When TiScH$_{3}$ (P4/nmm, no. 129) is calculated with r2SCAN (remark: the magnetic order is undecided), the net magnetization is 0.0 μ_B/atom.